r2SCAN+rVV10 gives RaTe (radium telluride) (P63/mmc) a modulus of rigidity of 15 GPa and a modulus of elasticity in tension of 39 GPa. DFT-r2SCAN gives Ti4Nb2WSb (titanium niobium tungsten antimonide) (I4/mmm) a modulus of rigidity of 38 GPa and a modulus of elasticity in tension of 106 GPa. DFT-r2SCAN predicts that La2ON (R-3m) has a modulus of rigidity of 68 GPa and a modulus of elasticity in tension of 173 GPa. r2SCAN+rVV10 gives Lu2HfSnS6 (lutetium hafnium tin sulfide) (C2/m) a modulus of rigidity of 33 GPa and a modulus of elasticity in tension of 80 GPa. DFT-r2SCAN predicts that ZrTa2C (zirconium tantalum carbide) (Cmmm) has a modulus of rigidity of 57 GPa and a modulus of elasticity in tension of 156 GPa. DFT-r2SCAN predicts that Fe2Mn2BSb2 (I4/m) has a modulus of rigidity of 51 GPa and a modulus of elasticity in tension of 128 GPa. DFT-r2SCAN predicts that NiIr intermetallic (I41/amd) has a modulus of rigidity of 144 GPa and a modulus of elasticity in tension of 370 GPa. In the lab, SnS (Pnma) shows a shear modulus of 14.5 GPa (ultrasonic pulse echo) and a Young's modulus of 39.6 GPa (ultrasonic pulse echo). r2SCAN+rVV10 predicts that SnS (P2/c) has a modulus of rigidity of 13 GPa and a modulus of elasticity in tension of 33 GPa. DFT-r2SCAN predicts that ScTaW2C4 (scandium tantalum tungsten carbide) (Pnma) has a modulus of rigidity of 230 GPa and a modulus of elasticity in tension of 557 GPa. r2SCAN+D4 predicts that HfPo2 (P-3m1) has a modulus of rigidity of 16 GPa and a modulus of elasticity in tension of 38 GPa. r2SCAN+U predicts that Bi2NiO6 (bismuth nickel oxide) (P321) has a modulus of rigidity of 56 GPa and a modulus of elasticity in tension of 148 GPa. DFT-PBEsol gives Zr2GeIrTe2 (P-4m2) a modulus of rigidity of 48 GPa and a modulus of elasticity in tension of 125 GPa. DFT-PBEsol gives PrNiAs2 (P4/nmm) a modulus of rigidity of 40 GPa and a modulus of elasticity in tension of 105 GPa. r2SCAN+rVV10 predicts that GeSeS (P21/c) has a modulus of rigidity of 10 GPa and a modulus of elasticity in tension of 24 GPa. r2SCAN+rVV10 gives SrEr2Te4 (R-3m) a modulus of rigidity of 17 GPa and a modulus of elasticity in tension of 43 GPa. DFT-PBEsol predicts that CoNiSi2 (cobalt nickel silicide) (P21/m) has a modulus of rigidity of 83 GPa and a modulus of elasticity in tension of 218 GPa. r2SCAN+rVV10 predicts that LiZn2GaS4 (lithium zinc gallium sulfide) (Pmn21) has a modulus of rigidity of 29 GPa and a modulus of elasticity in tension of 76 GPa. DFT-r2SCAN gives BeSiAsP (Cc) a modulus of rigidity of 70 GPa and a modulus of elasticity in tension of 168 GPa. DFT-r2SCAN gives InAl4N5 (indium aluminum nitride) (P21) a modulus of rigidity of 115 GPa and a modulus of elasticity in tension of 288 GPa. DFT-r2SCAN gives Ho3PON4 (I4/mcm) a modulus of rigidity of 131 GPa and a modulus of elasticity in tension of 321 GPa. DFT-r2SCAN gives V11S20 (vanadium sulfide) (C2/m) a modulus of rigidity of 14 GPa and a modulus of elasticity in tension of 35 GPa. DFT-r2SCAN predicts that YIn2P3O12 (Imma) has a modulus of rigidity of 65 GPa and a modulus of elasticity in tension of 172 GPa. r2SCAN+rVV10 predicts that Sn2CdHgLi4S8 (Pm) has a modulus of rigidity of 16 GPa and a modulus of elasticity in tension of 42 GPa. DFT-r2SCAN predicts that Ta5GaSi3 (tantalum gallium silicide) (Pnma) has a modulus of rigidity of 103 GPa and a modulus of elasticity in tension of 265 GPa. DFT-r2SCAN predicts that Y2C electride has a modulus of rigidity of 33 GPa and a modulus of elasticity in tension of 85 GPa. DFT-r2SCAN predicts that AlCdSbSe (R3m) has a modulus of rigidity of 24 GPa and a modulus of elasticity in tension of 62 GPa. r2SCAN+rVV10 gives Cs2HgSnTe4 (cesium mercury tin telluride) (I-42m) a modulus of rigidity of 10 GPa and a modulus of elasticity in tension of 26 GPa. DFT-r2SCAN gives TiMoN2 (Pnma) a modulus of rigidity of 216 GPa and a modulus of elasticity in tension of 532 GPa. DFT-r2SCAN gives AgTa4S8 (P63/mmc) a modulus of rigidity of 31 GPa and a modulus of elasticity in tension of 79 GPa. r2SCAN+D4 predicts that Ga2SbSe2 (R-3m) has a modulus of rigidity of 16 GPa and a modulus of elasticity in tension of 39 GPa. DFT-r2SCAN predicts that Sc4Ti15WN20 (P4/m) has a modulus of rigidity of 188 GPa and a modulus of elasticity in tension of 461 GPa. DFT-r2SCAN predicts that LiGaSi2O6 (C2/c) has a modulus of rigidity of 70 GPa and a modulus of elasticity in tension of 178 GPa.